Zr3Ti4N7 (space group C2/m, no. 12), ε_[001] = +0.8%, uniaxial by PET-OMAD-S (machine-learned potential) → energy relative to the unstrained structure 0.757 meV/atom, uniaxial normal stress (compression negative) 2.901 GPa
Na3ClI2 (space group P-3m1, no. 164), +3% (0001) biaxial strain, out-of-plane dimension fixed by PBE → energy relative to the unstrained structure 5.308 meV/atom, average in-plane stress (tensile positive) 1.073 GPa
Li2TaNbO6 (space group R-3), +3% uniaxial strain along [11-20], other dimensions held by PET-MAD-S 1.6 (machine-learned potential) → energy relative to the unstrained structure 7.589 meV/atom, uniaxial normal stress (compression negative) 7.582 GPa
L10 AuAg, ε_[100] = +3%, uniaxial by EAM (force field) → energy relative to the unstrained structure 4.352 meV/atom, uniaxial normal stress (compression negative) 2.542 GPa
Ba3HfTi2O9 (space group Cmmm, no. 65), under uniaxial strain of +2% in the [100] direction, other dimensions fixed by MACE-MPA-0 (machine-learned potential) → energy relative to the unstrained structure 4.913 meV/atom, uniaxial normal stress (compression negative) 5.616 GPa
InGa3N2As2 (space group Pm, no. 6), +0.75% isotropic strain within the (001) plane by PET-MAD-S 1.6 (machine-learned potential) → energy relative to the unstrained structure 1.241 meV/atom, average in-plane stress (tensile positive) 1.436 GPa
Mn3Co3Pt2 (space group P4mm, no. 99), ε_[110] = -1.2%, uniaxial by PET-OMat-S (machine-learned potential) (remark: not the ground state) → energy relative to the unstrained structure 1.169 meV/atom, uniaxial normal stress (compression negative) -2.381 GPa
delafossite ScCuO2 (space group R-3m, no. 166), [11-20]–[1-100] shear strain: +2.25% by PBE+U → energy relative to the unstrained structure 1.444 meV/atom, tangential stress 1.575 GPa